Computed values

## trimolybdenum silicide (Pm-3n, cubic), F interstitial defect
r2SCAN + defect scattering theory results
remark: not checked against measurements
residual resistivity increase per at.% of defects, dilute limit: 14.8 μΩ cm per at.%

## reaction Ru(dmbd)(CO)3* + O* → Ru(CO)3* + CH3C(CH2)C(CH3)CH2O* on Ru(10-15), dmbd: 2,3-dimethylbutadiene
harmonic transition-state theory on optB88-vdW//rev-vdW-DF2 results
remark: the same calculation in rev-vdW-DF2 missed its lab check on barriers; only an estimate, as no saddle converged
200 °C forward rate constant per site at unit coverages, log10(k/s⁻¹): -8.5
300 °C forward rate constant per site at unit coverages, log10(k/s⁻¹): -4.2
400 °C forward rate constant per site at unit coverages, log10(k/s⁻¹): -1.1
log10(k_rev/s⁻¹) at 300 °C, per site at unit coverages: -11.3

## Ga-doped wurtzite Al0.67Sc0.33N with Ga on 16.7% of cation sites, (0001) film at +1% biaxial strain, one quasi-random Al24Sc16Ga8N48 cell
DFT (r2SCAN) results
remark: the same calculation in r2SCAN+rVV10 missed its lab check
high-frequency relative permittivity ε∞ perpendicular to c: 5.16
ε∞ parallel to c: 5.41

## the gas-phase dissociative ionization e⁻ + SiF3(NH3) → SiF3⁺ + NH3 + 2 e⁻
CCSD(T)//ωB97X-D3(BJ) results
remark: not checked against measurements
0 K thermochemical threshold energy: 9.47 eV

## dissociative electron attachment to gas-phase CoH(CO) producing CoH⁻ and CO
PBE0-D3(BJ)//ωB97X-D3(BJ) results
remark: not checked against measurements; a ground state's spin is unsure
0 K thermochemical threshold energy: 0.93 eV

## gas-phase reaction Al(CH2CHCH2)(C2H5)2 → Al(C2H5)2 + CH2CHCH2
RPBE//PBE0-D3(BJ) results
remark: not checked against measurements
molar reaction enthalpy at 298 K: 228.3 kJ/mol

## (101) surface of low cristobalite (SiO2) carrying 2.4 Me3SiO and 2.4 OH groups per nm², band of the antisymmetric deformation of CH3 bonded to Si (24 modes per cell), 1.6 nm² cell
rev-vdW-DF2 results
remark: not checked against measurements; one of several forms of this termination
IR band intensity per simulation cell (electric field along the surface normal): 17 km/mol

## dissociation of gaseous Mo(PH3) into Mo and PH3
r2SCAN-D4//ωB97X-D3(BJ) results
remark: not checked against measurements; a species has a lower, rearranged form
0 K bond dissociation energy: 0.20 eV

## wurtzite Al0.67Sc0.33N(0001) film sandwiched between two Pt(111) electrodes under short-circuit boundary conditions, 16 cation planes thick, ordered alloy with zigzag chains of the rarer cation, fcc Pt strained to fit the film, abrupt single-domain model
HSE06 band edges on the r2SCAN+rVV10 line-up results
remark: this method missed its lab check
n-type Schottky barrier with polarisation pointing away from the interface: 2.20 eV
conduction-band offset from the electrode Fermi level (P toward the interface): 2.53 eV
Φp (P pointing away from the interface): 2.02 eV
Schottky barrier for holes ΦBp (P toward the contact): 1.70 eV

## InGaZnO4 (amorphous, quench rate = 270 K/ps), Zn atom (bonded to 4 O; 3.19 Å from the defect) (the higher in coupling of 2 such) at an O vacancy holding two H (charge +2; as one H on metal and a hydroxyl; the missing O was bonded to 3 Zn; nearest metals Zn at 1.8 Å, Zn at 2.2 Å, Zn at 2.5 Å, Zn at 3.2 Å and In at 3.7 Å)
HSE06 on r2SCAN geometries results
remark: such values missed their lab check; a learned potential made the glass
⁶⁷Zn quadrupolar coupling constant C_Q: 25.3 MHz

## clean Ge(001)-2×1, band of the symmetric Si-H stretch of SiH2 bonded to Ge and Si (one mode per cell) at the reacting site after the step Si2H6(g) → Si2H5* + H* (at neighbouring atoms of two dimers in one row (bare Ge and bare Ge)), 2.6 nm² cell
r2SCAN+rVV10 results
remark: the product may have lower forms
mean length of the bonds involved in the stretch: 1.488 Å
bond-projected interatomic force constant in Cartesian coordinates: 16.4 eV/Å²

## the reaction SiHOC(CF3)(CHC(CF3)(O))* → hfac* + SiH* on Ir(111), hfac: hexafluoroacetylacetonate
harmonic transition-state theory on r2SCAN+rVV10//rev-vdW-DF2 results
remark: the same calculation in rev-vdW-DF2 missed its lab check on barriers
base-10 logarithm of the forward reaction rate constant in s⁻¹ at 200 °C: 5.8
base-10 logarithm of the forward reaction rate constant in s⁻¹ at 300 °C: 7.2
base-10 logarithm of the forward reaction rate constant in s⁻¹ at 400 °C: 8.1
log10(k_rev/s⁻¹) at 300 °C, per site at unit coverages: 8.5